LDA gives HfMoS₂TeSe (Imm2) (remark: doubtful: it includes the strain energy of another functional's geometry) an energy of mixing from Hf2S2TeSe and Mo2S2TeSe in the Imm2 structure of 91.02 meV/atom. r2SCAN+rVV10 gives Si substituting for Ge in PdGeSe3 (C2/m) (1 in 6) a lattice constant a of 14.74 Å, a lattice constant b of 3.625 Å, a lattice constant c of 9.485 Å, a mean distance from the doped site to its 4 nearest neighbours of 2.291 Å and a change in volume per atom of -0.275 %. GGA-PBEsol predicts that a Vac_Te× center (next to 3 La, 2 Sc and 1 Y) in La₃Y₂ScTe₆ (C2/m) (36-atom supercell, referenced to the pure elements) has a formation energy of 3.8 eV. GGA-PBEsol gives Pd₇Au (Fm-3m) a Poisson's ratio (Hill average) of 0.387. vdW-DF-cx predicts that a N_C center (site 5 of 5) in WTi₂Si₂C₅ (R3m) (doped with 20% nitrogen) has a density of states within about 0.4 eV of the Fermi level of 0.254 states/eV per atom. r2SCAN+D3(BJ) predicts that Zr₃SSe₃Te₂ (P3m1) has a density of states within about 0.4 eV of the Fermi level of 0.211 states/eV per atom. MACE-MPA-0 (machine-learned potential) predicts that FePtCu₂ (P4mm) has a volume of 13 Å³/atom. GGA-PBEsol gives an I_Se center (site 4 of 4) in SnGe₃Se₈ (C2) (1/24 substitution) a calculated widest gap near the Fermi level of 0.561 eV and a calculated gap between filled and empty levels of 0.000 eV.